Computed values

Compound & Case & Method & Remark & Result \\
\hline
amorphous In-Ga mixed oxide with a molar In-to-Ga ratio of 1:1 & O atom (bonded to 3 Ga; 2.54 Å from the defect) at an O vacancy (charge +2; the missing O was bonded to 2 In and 1 Ga; nearest metals In at 2.2 Å, In at 2.2 Å, Ga at 2.3 Å, Ga at 3.5 Å and Ga at 3.5 Å) & HSE06 on r2SCAN geometries & such values missed their lab check; a learned potential made the glass & quadrupole coupling C_Q of ¹⁷O 5.35 MHz \\
a-In–Ga–Zn–O with cation ratio In:Ga:Zn = 1:2:1 & O atom (bonded to 2 In and 1 Ga; 3.09 Å from the defect) at interstitial H (charge +1; as a hydroxyl; nearest metals Ga at 2.4 Å, In at 2.6 Å, In at 2.7 Å, In at 2.9 Å and In at 3.0 Å) & LAK on r2SCAN geometries & such values missed their lab check; a learned potential made the glass & quadrupole coupling C_Q of ¹⁷O 3.77 MHz \\
amorphous form of Ga$_{2}$O$_{3}$ & O atom (bonded to 3 Ga at 1.85 to 2.02 Å), no defects, quench #2 & r2SCAN with semicore states & such values missed their lab check; a learned potential made the glass & quadrupole coupling C_Q of ¹⁷O 5.41 MHz \\
a-In–Ga–Zn–O with cation ratio In:Ga:Zn = 5:1:6 & O atom (bonded to 1 In and 3 Zn at 1.96 to 2.17 Å), no defects, quench #2 & r²SCAN & such values missed their lab check; a learned potential made the glass & quadrupole coupling C_Q of ¹⁷O -1.20 MHz; field-gradient asymmetry η 0.36 \\
low-density amorphous structure of InGaZnO$_{4}$ at 4.75 grams per cubic centimetre & O atom (bonded to 1 Ga and 2 Zn; 3.27 Å from the defect) at an O vacancy holding one H (charge -1; as H on metal; the missing O was bonded to 1 In and 3 Zn; nearest metals Zn at 1.7 Å, In at 2.0 Å, Zn at 2.3 Å, Zn at 3.1 Å and Zn at 3.2 Å) & r²SCAN & such values missed their lab check; a learned potential made the glass; it may ionize in a larger cell; metals trap two of the electrons, and in HSE06 such forms are almost never as stable as charge +1 & quadrupole coupling C_Q of ¹⁷O 4.67 MHz; field-gradient asymmetry η 0.73 \\
amorphous In-Ga mixed oxide with a molar In-to-Ga ratio of 1:2 & O atom (bonded to 2 In and 2 Ga; to 1 In and 2 Ga without the defect; 2.93 Å from the defect) at an O vacancy (charge +2; the missing O was bonded to 1 In and 2 Ga; nearest metals Ga at 1.8 Å, Ga at 2.2 Å, In at 2.7 Å, Ga at 3.5 Å and Ga at 3.5 Å) & LAK on r2SCAN geometries & such values missed their lab check; a learned potential made the glass; includes a lasting rearrangement of the glass & quadrupole coupling C_Q of ¹⁷O 3.19 MHz \\
amorphous In-Ga-Zn oxide (In:Ga:Zn = 1:3:2) & O atom (bonded to 3 Ga; 2.58 Å from the defect) at interstitial H (charge -1; as H on metal; nearest metals Zn at 1.6 Å, Ga at 1.8 Å, Zn at 2.8 Å, Zn at 2.9 Å and Ga at 2.9 Å) & LAK on r2SCAN geometries & such values missed their lab check; a learned potential made the glass; usually not the lowest form at this charge & quadrupole coupling C_Q of ¹⁷O 5.76 MHz \\
a-In–Ga–Zn–O with cation ratio In:Ga:Zn = 4:2:3 & O atom (bonded to 2 In and 2 Ga at 1.87 to 2.47 Å), no defects, quench #3 & LAK on r2SCAN geometries & such values missed their lab check; a learned potential made the glass & quadrupole coupling C_Q of ¹⁷O -2.53 MHz \\